Calculated properties

monoclinic hafnium(IV) oxide, niobium–silicon complex (Nb$_\text{Hf}$–Si$_\text{Hf}$), net spin moment: 1 μB for charge +2, 0 μB for charge +1; HISS + one-dimensional multiphonon theory with HSE06 coupling (remark: the same atoms are lower as another defect; the host also self-traps holes; such values missed their lab check badly, and real capture can be far faster); σ$_{p}$(T = 300 K) for direct multiphonon capture of a hole at a defect of charge +1 3e-18 cm²
gaseous As(NHMe)3, name: tris(methylamino)arsine; binary-encounter-Bethe (BEB) theory on Hartree-Fock orbitals with an ωB97M-V threshold (remark: not checked against measurements); electron energy at the ionization cross section maximum 74 eV
wurtzite GaN (P63mc), P on N's site next to interstitial Be, charge +1, spin 1/2, about Cs symmetry, nucleus: Ga with 4 N at 1.94 to 2.09 Å and 1 Be at 2.40 Å, 2.4 Å from the atom with the most spin, mean of 2 alike; PBEsol on HSE06 geometries (remark: this charge is never the stable one; the isotropic part lacks core polarization); ⁶⁹Ga isotropic hyperfine coupling 69.9 MHz; anisotropic part (A∥ − a$_{iso}$)/2 of the ⁶⁹Ga hyperfine interaction 11.9 MHz
diamond cubic Si (Fd-3m), Ga on Si's site next to In on Si's site, net spin 1 μB at charge -1 and 0 μB at charge -2; DD-r2SCAN (remark: the pair isn't bound at some charges; such values missed their lab check); vertical defect-to-conduction-band transition energy, initial charge -2 0.23 eV; vertical emission energy for radiative hole capture at charge state -2 0.91 eV
reaction Rh(EtCp)(cod)* → Rh(cyclo[CCH2CH2CHCHCH2CH2CH])(EtCp)* + H* on Rh(211) precovered with 7.9 NH per nm², 1.78 nm² cell, cod: 1,5-cyclooctadiene; r2SCAN+rVV10//rev-vdW-DF2 (remark: the same calculation in rev-vdW-DF2 missed its lab check on clean surfaces' barriers; the slab's lower magnetic state isn't used; it binds differently on the clean surface); E$_{TS}$(covered) − E$_{TS}$(clean), both relative to the gas phase 2.77 eV
α-cristobalite SiO$_{2}$(101) with 4.9 Q³ silanols/nm², C atom (in a molecule with no bond to the surface; bonded to O and Co; one of 6 alike) of intact adsorbed dicobalt hexacarbonyl tert-butylacetylene, 0.61 nm⁻² coverage; r2SCAN ΔSCF on r2SCAN+rVV10 geometries (remark: its lab check passed, but had no case like this; less sure, as electrons probably drifted into a level that the hole pulls down); BE(C 1s) relative to E$_{vac}$ of the surface prior to adsorption (single-line experimental calibration) 292.86 eV
4H-carborundum (#186), titanium–hydrogen complex (Ti$_\text{Si}$–H$_\text{i}$), 4H polytype, charge 0, spin 1/2, on the quasi-cubic site of Si, about Cs symmetry, nucleus: C with 3 Si at 1.84 Å and 1 Ti at 2.09 Å, 2.09 Å from the atom with the most spin; PBEsol on HSE06 geometries (remark: this charge is never the stable one); ¹³C Fermi contact term a -7.61 MHz; dipolar part of the ¹³C hyperfine interaction, (A∥ − A$_{iso}$)/2 2.83 MHz; Voronoi atomic spin population ρ 0.029 electrons
rutile GeO$_{2}$ (P42/mnm) doped with Ti on 4.17% of the Ge sites (1.5×10²¹ cm⁻³), periodic dopants in the neutral charge state, lattice vectors of the r2SCAN-relaxed undoped host, spin-orbit effects omitted; LAK on r2SCAN geometries (remark: not checked against measurements); relative conduction band velocity at E$_{F}$ assuming one electron per dopant (doped over undoped, with the dopant-array band-folding correction) 0.94; unfolded CB spectral weight at E$_{F}$ assuming 1 e⁻ per dopant 94 %; site-projected CB weight on Ti (at the filling level for 1 electron/dopant) 1.1 %; contribution of the replaced host atom to the conduction band before doping, at the Fermi level for one electron per dopant 2.4 %
substitutional B on the Ti site in amorphous Ru$_{50}$Ti$_{50}$, avg. over sites; PBEsol on r2SCAN geometries (remark: the same calculation in r2SCAN missed its lab check; a learned potential made the glass; only 1 site gave a value; sites were chosen for an easy hop of the host's atom); vacancy-hop activation energy relative to Ti self-diffusion (migration barrier difference minus binding energy) -1.20 eV
bare (10$\bar{1}$0)-oriented AlN surface, ordered monolayer of the phosphonic acid C11H26NO3P (R-PO(OH)2 → RPO3H* + H*, R = 11-aminoundecyl, H* on a surface anion); BEEF-vdW on rev-vdW-DF2 geometries (remark: not checked against measurements; a small difference, which magnifies errors; at one density or more, protons moved, so the layer isn't quite the equation's product; at one density or more, the molecules pull a cation off the surface, and may etch it); energy change per molecule added on taking the packing density from 3.24 to 4.32 per nm² (negative if energy is released) -3.3 eV
a shorted capacitor of wurtzite Al0.67Sc0.33N (0001) between Mo(110) electrodes, 8 cation planes thick, ordered alloy with zigzag chains of the rarer cation, bcc Mo strained to fit the film, abrupt single-domain model, polarized from bottom to top, with one N vacancy in the layer of cation plane 7 from the bottom, one per 83 Å², neutral cell, planes counted from the interface that the polarization points away from; r2SCAN+rVV10 (remark: not checked against measurements); mean net Bader charge on the cations of cation layer 7 2.06 e; mean net Bader charge on the cations of cation layer 8 2.00 e
substitutionally S-doped InAlP$_{2}$ (P-4m2, 6.25% of P sites, 1.4×10²¹ cm⁻³), non-SOC calculation, ordered alloy host at its undoped r2SCAN lattice constants, periodic neutral impurity array; r²SCAN (remark: the same calculation in HSE06 missed its lab check); c-axis optical effective mass of the undoped host at the same electron density in the rigid-band approximation 0.370 m₀; free-carrier optical mass for light polarized perpendicular to c (rigid-band host, equal electron concentration) 0.497 m₀
ordered Hf$_{0.5}$Zr$_{0.5}$O$_{2}$ (#7), tungsten–hydrogen complex (W$_\text{Hf}$–H$_\text{i}$), total magnetic moment 2 μB for q = +1 and 1 μB for q = 0, metastable configuration at q = +1; r²SCAN; mass-weighted structural difference ΔQ = (Σ m$_{i}$ ΔR_i²)^½ between charge states +1 and 0 3.95 amu^½ Å; ΔR$_{max}$ between charge states +1 and 0 1.05 Å
a single Ti adatom at a close-packed step of Ag(100); transition-state theory on PBEsol with r2SCAN+rVV10's prefactor (remark: the same calculation in r2SCAN+rVV10 missed its lab check on barriers; the adatom is metastable, as it's lower once it enters or rearranges the surface); per-path rate constant for hopping along the foot of the step at 25 °C 580000 s⁻¹; per-path rate constant for hopping along the foot of the step at 100 °C 1.3e+07 s⁻¹; per-path rate constant for hopping along the foot of the step at 250 °C 4.5e+08 s⁻¹; per-path rate constant for hopping along the foot of the step at 400 °C 3.2e+09 s⁻¹
the reactant complex of the gas-phase protolysis NbClF4 + HCl → NbCl2F3 + HF, singlet; PW6B95-D3(BJ)//ωB97X-D3(BJ) (remark: not checked against measurements); enthalpy at 298 K with respect to the infinitely separated reactants -21.8 kJ/mol
reaction C2H6* → 2 CH3* on Al/Cu-terminated η2-CuAl(001) (axes b < c < a); RPBE//rev-vdW-DF2 (remark: not checked against measurements); reaction energy with each species adsorbed separately -0.38 eV
reaction Si2Cl6* → 2 SiCl3* on Ni-terminated δ-Ni2Si(100) (axes b < a < c) precovered with 1.9 CH2CHCH2 per nm², in-plane cell area 1.05 nm²; r2SCAN+rVV10//rev-vdW-DF2 (remark: the same calculation in rev-vdW-DF2 missed its lab check on clean surfaces' barriers; the barrier may be too high, as the path starts above the reactants' lowest state; the layer rearranges into a higher form than its reference, and a lower one may exist; the clean surface's value is doubtful; it binds differently on the clean surface); E$_{TS}$(covered) − E$_{TS}$(clean), both relative to the gas phase 1.91 eV
NbP (I41md), NbAs-type structure, in tension along [001], other stresses relaxed; r²SCAN; volume change at 30% tensile strain 15.3 %; volume change at 32.5% tensile strain 16.7 %; volume change at 35% tensile strain 18.2 %; volume change at 37.5% tensile strain 19.4 %
Sr-doped polar orthorhombic HfO$_{2}$ (Pca2₁) with Sr on 6.25% of cation sites and charge-compensating vacancies on 3.12% of O sites, in-plane lattice fixed to the polar phase's (111) plane at 0% biaxial strain, most stable orientation of this phase, one Hf$_{30}$Sr$_{2}$O$_{62}$ special quasirandom structure; HSE06 on r2SCAN+rVV10 geometries (remark: not checked against measurements); relative energy with respect to the ferroelectric Pca2_1 film 0.0 meV per formula unit
α-AlF3(01-12) at its sixfold site, reaction Al(OiPr)* + F* + iPrOH(g) → Al(OiPr)2* + HF(g) at a top Al atom (originally bonded to 6 F), 1.92 nm² cell; HSE06-D3(BJ)//r2SCAN+rVV10 (remark: not checked against measurements; a state may be metastable); ΔE$_{uptake}$ of the ligand 0.45 eV
Y atom inserted into amorphous AlN, charge state q = +1, electron chemical potential at midgap, average over the cells' most stable sites; DD-PBE0 on r2SCAN geometries (remark: not checked against measurements; a learned potential made the glass); insertion energy relative to an isolated Y atom -4.70 eV
Si dangling bond bonded to two C atoms and one N atom near the interface between nitrided SiO$_{2}$ and 4H-SiC(11$\bar{2}$0), 0.6 Å into the 4H-SiC from interface 1, total charge 0, reaction: Si• + H2O → Si-OH + H; LC-ωPBE (remark: one path at one site in one model; the bonds that change differ from those named; not checked against measurements); activation energy for the reverse reaction, E$_{a}$,r 1.32 eV
clean Al(111) surface, surface Al atom (bonded to 9 Al, and to Si of the adsorbate; level with the adsorbate-free surface's top heavy atom) beside the adsorbed product of the step SiH2Cl* → SiH2* + Cl* (earlier: SiH2Cl2 dissociates at its bond to Cl), 0.91 nm⁻² coverage; r2SCAN+rVV10 (remark: the product may have lower forms); shortest Al-Al bond distance 2.76 Å; longest Al–Al bond length 2.96 Å; surface–adsorbate Al–Si bond length 2.71 Å
single sulfur atom on an unsupported h-BN monolayer missing one boron atom; HSE06-D3(BJ) on r2SCAN+rVV10 geometries (remark: barely checked against measurements); E(host) + E(free atom) − E(host + atom) at the lowest-energy site 6.80 eV; deepest-site energy with respect to the adsorbed atom on the undefected layer -6.02 eV